Calculated properties

crystal  symmetry  theory  result
RbNbO(SO4)2  Pnma  r2SCAN  me* along b 0.60 mₑ
K3Sm2YSe6  C2/m  r²SCAN+rVV10 shifted to the HSE06 gap  n(0) 2.28; ion-clamped dielectric constant 5.21; RI at 589 nm 2.43; long-wavelength Δn 0.128; refractive-index anisotropy at 589 nm 0.178; constringence 11
VNiRh2  P4/mmm  r2SCAN  V/N 13 Å³ per atom
Y2RuRh  Fm-3m  r2SCAN  color coordinate L* 71; a* (CIELAB colour) 5; CIE 1976 b* coordinate 7; C*ab 8